Computed values

## Mg6Zn6In [Immm]
r2SCAN meta-GGA results
number of electrons per f.u. not assigned to any atom: 0.12